Computed values

Q: What does r2SCAN-D4//ωB97X-D3(BJ) give for the gas-phase dissociation WO2(OMe)2 → WO(OMe)2 + O (remark: not checked against measurements)?
A: The BDE(0 K) is 7.30 eV.

Task: estimate the B2GP-PLYP-D3(BJ)//ωB97X-D3(BJ) result for IrO₂F₂ → IrOF₂ + O (gas phase) (remark: not checked against measurements; spin-contaminated).
Answer: BDE(0 K) 3.12 eV